Calculations on Nb2Co2Al (Immm, #71) with HSE yield a lowest optical phonon at the zone centre (negative if imaginary) of 113.4 cm⁻¹.

With r²SCAN, we obtain for nickel oxide (NiO) (Fm-3m, #225) (+1.6% biaxial strain in the (001) plane, other dimensions held) (remark: not the ground state) a lowest optical phonon at the zone centre (negative if imaginary) of 218.2 cm⁻¹.

With GGA-PBEsol, we obtain for Sr2TaO4 (I4/mmm, #139) a lowest optical phonon at the zone centre (negative if imaginary) of 88.96 cm⁻¹.

Calculations on Eu2Pt6Si (C2/m, #12) with GGA-PBEsol yield a lowest optical phonon at the zone centre (negative if imaginary) of 62.72 cm⁻¹.